First-principles data

At the r2SCAN meta-GGA level, a (120) slab of Gd2IrO6 [P212121] (a half layer of O termination above a half layer of O, O, IrO, O, Gd2IrO7 and Gd) shows a local magnetic moment of the topmost Ir atoms of 0.29 μ_B and a local magnetic moment of the topmost Gd atoms of 6.82 μ_B.